uncovered (110) face of tungsten, surface W atom (bonded to 10 W, and to C of the adsorbate; 0.1 Å above the adsorbate-free surface's top heavy atom; one of 3 alike) beside reacted CoCp(CO)2 (split into C6H5CoO (on W) and CO (on W)), θ = 0.88 nm⁻² | r2SCAN on r2SCAN+rVV10 geometries (remark: other products may be lower) | Bader charge of W (ground state): 0.26 e | Bader charge of W (with the core hole, counting its charge): -0.34 e | range of the initial-state W 4f7/2 shifts over the like atoms (highest less lowest): 0.41 eV